1. monoclinic HfO2 (P21/c), In on Hf's site next to La on Hf's site, charge -1, spin 1/2, about C1 symmetry, nucleus: Hf with 7 O at 2.01 to 2.34 Å, 2.17 Å from the atom with the most spin: PBEsol on HSE06 geometries (remark: this charge is never the stable one; the isotropic part lacks core polarization) isotropic component of the ¹⁷⁷Hf hyperfine tensor -17.2 MHz, axial part (A∥ − A_iso)/2 of the ¹⁷⁷Hf hyperfine tensor -0.71 MHz